DFT results

We ran HSE06 on intermetallic Ba4Zn3 (space group R-3m) and found that its density of states within about 0.4 eV of the Fermi level is 0.881 states/eV per atom.

When intermetallic Pt2Pd3Zn2(100) surface (space group C2/m) (4.4 Å film) is calculated with mBEEF, the density of states within about 0.2 eV of the Fermi level is 1.080 states/eV per atom.

We ran BEEF-vdW on TiMnSb (titanium manganese antimonide) (space group Pnma) (remark: doubtful) and found that its magnetic moment is 0.68 μB/atom.

When intermetallic TaPt(110) surface (space group P4/nmm) (7.1 Å film) is calculated with HSE06, the calculated band gap is 0.00 eV. When bulk TaPt (phase not stated) is measured, the band gap is 0 eV (a metal, no gap).

We ran LDA on a neutral selenium antisite on the copper site in CsCuZnSe2 (cesium copper zinc selenide) (space group Cmme) (30-atom cell) and found that its calculated widest gap near the Fermi level is 1.396 eV and its calculated gap between filled and empty levels is 0.000 eV.

When a neutral vacant gallium site in intermetallic Mn2FeGa (space group P4/mmm) (32-atom cell, from the pure elements) is calculated with PBEsol, the formation energy is 3.15 eV.

We ran HSE06 on intermetallic Hf3PdNi2Al3(10-10) surface (space group P-62m) (12.0 Å film) and found that its work function is 4.02 eV.

When Nb4B2SnS (space group P-6m2) is calculated with r2SCAN+D3(BJ) (remark: doubtful: the average over energy may be far from the value at the Fermi level itself, and can even change the other way), the density of states within about 0.4 eV of the Fermi level is 0.376 states/eV per atom.

When a neutral vacant niobium site in ZrTi3NbN5 (zirconium titanium niobium nitride) (space group R3m) (40-atom cell) is calculated with r2SCAN+D3(BJ)-ATM, the density of states within about 0.4 eV of the Fermi level is 0.377 states/eV per atom.

When a (010)-oriented film of intermetallic TiRu3Al2 (about 13 Å thick ({110} on the underlying cubic axes)) is calculated with HSE06, the work function is 4.76 eV.

We ran PET-OMat-S (machine-learned potential) on ScIn3GaN5 (scandium indium gallium nitride) (space group R3m) and found that its lowest optical phonon at the zone centre (negative if imaginary) is 52.05 cm⁻¹.

When a neutral Cd vacancy (site 1 of 3) in Cd5ZnS3Se3 (space group R3) (24-atom cell) is calculated with MS1 (remark: doubtful: the moment doesn't fit the electron count, so bands are partly filled on this k-mesh), the net spin moment of the cell is 1.583 μB and the largest spin moment on one atom is 0.287 μB.

When intermetallic Ti4Ga5Sn(110) surface (space group P4/m) (9.0 Å film) is calculated with r2SCAN, the density of states within about 0.2 eV of the Fermi level is 0.751 states/eV per atom.

We ran r2SCAN+rVV10 on intermetallic Fe5PtPd3Ni (space group P4mm) and found that its magnetic moment is 1.77 μB/atom.

When a neutral vacant silicon site in ScHf5Si4 (scandium hafnium silicide) (space group P4/m) (40-atom cell) is calculated with mBEEF, the density of states within about 0.4 eV of the Fermi level is 0.738 states/eV per atom.

We ran r2SCAN on a neutral H vacancy in CsH (space group P63/mmc) (36-atom cell, Cs-rich) and found that its formation energy is 0.35 eV.